{"formula": "SnTiSr2O6", "sg": "Fm-3m, No. 225", "xc": "DFT-HSE06", "remark": "doubtful: the cell and its end members may not have kept one structure", "energy relative to the composition-weighted average of SrTiO3 and SrSnO3 in their Pm-3m forms [meV atom⁻¹]": -1.480}